Simulation summary

compound; symmetry; case; theory; remark; result
baddeleyite-type HfO2; -; H_i–F_O complex, oxygen site having 3 hafnium neighbours, mean distance 2.08 Å, excess of spin-up over spin-down worth 1 μB at charge -1 and 0 μB at charge -2, charge -2 relaxed to a metastable form; HISS; "one charge is never the lowest (negative U); such values missed their lab check"; "lattice relaxation energy in charge state -1, starting from the relaxed structure of charge state -2 0.94 eV; electron–phonon coupling strength (Huang–Rhys factor) in charge state -1, from the geometry of charge state -2 27; effective phonon frequency ħΩ for charge state -1 in the -1/-2 configuration coordinate diagram 28 meV; effective phonon frequency ħΩ for charge state -2 in the -1/-2 configuration coordinate diagram 28 meV"
β-Si3N4; -; Au_i defect, total spin moment of 1 μB in the -2 charge state and 0 μB in the -3 charge state; DD-r2SCAN; "one charge is never the lowest (negative U); such values missed their lab check"; "lattice relaxation energy in charge state -2, starting from the relaxed structure of charge state -3 1.10 eV; electron–phonon coupling strength (Huang–Rhys factor) in charge state -2, from the geometry of charge state -3 17; effective phonon frequency ħΩ for charge state -2 in the -2/-3 configuration coordinate diagram 60 meV; lattice relaxation energy in charge state -3, starting from the relaxed structure of charge state -2 1.17 eV; electron–phonon coupling strength (Huang–Rhys factor) in charge state -3, from the geometry of charge state -2 16; effective phonon frequency ħΩ for charge state -3 in the -2/-3 configuration coordinate diagram 69 meV"
low quartz (SiO2); -; Te_O defect, total spin moment of 1 μB in the +3 charge state and 2 μB in the +2 charge state; DD-r2SCAN; "it has rearranged away from the named sites; an unsure charge correction; such values missed their lab check"; "lattice relaxation energy in charge state +3, starting from the relaxed structure of charge state +2 2.11 eV; lattice relaxation energy in charge state +2, starting from the relaxed structure of charge state +3 2.62 eV"
4H-SiC; P63mc; Ni_Si defect, hexagonal Si site, spin moment 2 μB in charge state 0 and 3 μB in charge state -1; HSE06; such values missed their lab check; "lattice relaxation energy in charge state 0, starting from the relaxed structure of charge state -1 0.26 eV; electron–phonon coupling strength (Huang–Rhys factor) in charge state 0, from the geometry of charge state -1 3.8; effective phonon frequency ħΩ for charge state 0 in the 0/-1 configuration coordinate diagram 57 meV; lattice relaxation energy in charge state -1, starting from the relaxed structure of charge state 0 0.28 eV; electron–phonon coupling strength (Huang–Rhys factor) in charge state -1, from the geometry of charge state 0 3.9; effective phonon frequency ħΩ for charge state -1 in the 0/-1 configuration coordinate diagram 61 meV"
wurtzite GaN; P63mc; Sc on Ga's site next to a vacancy of Ga, net spin 2 μB at charge -1 and 1 μB at charge -2; r2SCAN; such values missed their lab check; "lattice relaxation energy in charge state -1, starting from the relaxed structure of charge state -2 0.39 eV; electron–phonon coupling strength (Huang–Rhys factor) in charge state -1, from the geometry of charge state -2 9.0; effective phonon frequency ħΩ for charge state -1 in the -1/-2 configuration coordinate diagram 33 meV; lattice relaxation energy in charge state -2, starting from the relaxed structure of charge state -1 0.38 eV; electron–phonon coupling strength (Huang–Rhys factor) in charge state -2, from the geometry of charge state -1 8.3; effective phonon frequency ħΩ for charge state -2 in the -1/-2 configuration coordinate diagram 35 meV"
diamond cubic Si; Fd-3m; interstitial Fe, net spin 3 μB at charge +1 and 2 μB at charge 0; DD-r2SCAN; "this level is far from its measurements; such values missed their lab check"; "lattice relaxation energy in charge state +1, starting from the relaxed structure of charge state 0 0.10 eV; electron–phonon coupling strength (Huang–Rhys factor) in charge state +1, from the geometry of charge state 0 3.9; effective phonon frequency ħΩ for charge state +1 in the +1/0 configuration coordinate diagram 25 meV; lattice relaxation energy in charge state 0, starting from the relaxed structure of charge state +1 0.10 eV; electron–phonon coupling strength (Huang–Rhys factor) in charge state 0, from the geometry of charge state +1 3.7; effective phonon frequency ħΩ for charge state 0 in the +1/0 configuration coordinate diagram 26 meV"